Computed values

NbW2MoCo8 (P3m1) by r²SCAN => a 4.650 angstrom, unit-cell edge length c 7.610 angstrom